Simulation summary

GaAl₆P₄As₃ (R3m); SevenNet-l3i5 (machine-learned potential); E_f -0.6 eV atom⁻¹
SnWPt2S4Se4 (C2/m); r2SCAN (remark: doubtful: it includes the strain energy of another functional's geometry); E_f -0.5 eV atom⁻¹
Tl7InS4 (P3m1); SCAN+rVV10; E_f -0.4 eV atom⁻¹
BaCaGe2O6 (Fm-3m); r2SCAN; E_f -2.3 eV atom⁻¹
NaRbAu₂ intermetallic (P4/mmm); PBEsol; E_f -0.1 eV atom⁻¹
ScPdAgZn intermetallic (F4̄3m); WC; E_f -0.5 eV atom⁻¹
BaAuZn₂ intermetallic (R3̄m); LDA; E_f -0.4 eV atom⁻¹
In₂B₅N₄As₃ (Cm); r2SCAN; E_f -0.1 eV atom⁻¹
Mg₂CdZnSe₄ (magnesium cadmium zinc selenide) (Amm2); PBEsol; E_f -0.9 eV atom⁻¹
CuGaSeTe (I212121); HSE06; E_f -0.5 eV atom⁻¹
Hg₇STe₆ (R3̄m); SevenNet-0 (machine-learned potential); E_f 0.0 eV atom⁻¹
Sn4S2Se5Te (P3m1); rVV10; E_f -0.3 eV atom⁻¹
SrGa₂O₄ (strontium gallium oxide) (C2); LDA (remark: doubtful: it includes the strain energy of another functional's geometry); E_f -2.4 eV atom⁻¹
BaAgSi3 (I4mm); optB88-vdW; E_f -0.3 eV atom⁻¹
Cs₃TlCl₄ (cesium thallium chloride) (I4/mmm); PET-OMat-S+D3(BJ) (machine-learned potential); E_f -2.0 eV atom⁻¹
MoMn2O6 (P-31m); r2SCAN; E_f -2.0 eV atom⁻¹
Ba₂LaPt₃Sn₃ intermetallic (R32); PBEsol; E_f -0.8 eV atom⁻¹
InKP₂S₆ (Imm2); MS2 (remark: doubtful: it includes the strain energy of another functional's geometry); E_f -0.5 eV atom⁻¹
AgZn5 (P-62m); MACE-MPA-0 (machine-learned potential); E_f 0.0 eV atom⁻¹
Ga4PAs2Sb (I-4); r²SCAN+rVV10+SOC (remark: doubtful: it includes the strain energy of another functional's geometry); E_f -0.4 eV atom⁻¹
Mg₃Sc₄Al intermetallic (P4/mmm); PBEsol; E_f -0.1 eV atom⁻¹
Hf₂Zr₃In intermetallic (P4/mmm); PBEsol; E_f -0.1 eV atom⁻¹
Lu3GaAlN5 (I4mm); HSE06; E_f -1.2 eV atom⁻¹
Fr₃At₂IBr₃Cl₃ (Cm); r2SCAN; E_f -1.3 eV atom⁻¹